Computed values

crystal & symmetry & observed & theory & result \\
\hline
rock salt TiC & - & density = 4.9 g/cm³ (fibre) & r²SCAN & mass density 4.88 g/cm3; DOS at EF 0.13 per eV per atom \\
Rb2Fe4O7 & P-31m & - & r²SCAN+U & mass density 5.04 g/cm3; energy above the convex hull of competing phases 17 meV atom⁻¹ \\
half-Heusler UPtSn & - & - & r²SCAN & mass density 12.38 g/cm3; energy above the convex hull of competing phases -44 meV atom⁻¹; atomization energy per atom 5.57 eV per atom; DOS at EF 0.31 per eV per atom \\
BaLuAuSe₃ & #63 & - & rev-vdW-DF2 & mass density 7.98 g/cm3; energy above the convex hull of competing phases 26 meV atom⁻¹ \\
CsCu₂F₇ & #51 & - & r²SCAN & mass density 4.57 g/cm3; energy above the convex hull of competing phases 13 meV atom⁻¹; atomization energy per atom 3.44 eV per atom \\
Cs₆RbPdTe₂ & #1 & - & PBE & mass density 3.37 g/cm3; atomization energy per atom 1.94 eV per atom \\
NaBeP & #194 & - & PBE & mass density 2.01 g/cm3; energy above the convex hull of competing phases -133 meV atom⁻¹; atomization energy per atom 3.24 eV per atom \\
Ba2P2O7 & C2/m & Ba2P2O7 (phase not stated): density = 3.9 g/cm³ (listed as specific gravity) & PBE & mass density 3.95 g/cm3; energy above the convex hull of competing phases 92 meV atom⁻¹; atomization energy per atom 5.65 eV per atom \\
RbLi₂P & #59 & - & LAK & mass density 2.35 g/cm3; energy above the convex hull of competing phases -17 meV atom⁻¹ \\
SrIrSi₃ & #107 & - & r²SCAN & mass density 6.64 g/cm3; energy above the convex hull of competing phases -35 meV atom⁻¹; atomization energy per atom 5.23 eV per atom; DOS at EF 0.34 per eV per atom \\
MnSb2O6 & P-31m & - & r²SCAN+U+rVV10 & mass density 6.03 g/cm3; energy above the convex hull of competing phases 30 meV atom⁻¹ \\
NH₄VHCl₂ & #11 & - & r²SCAN & mass density 2.11 g/cm3; energy above the convex hull of competing phases 44 meV atom⁻¹; atomization energy per atom 3.37 eV per atom \\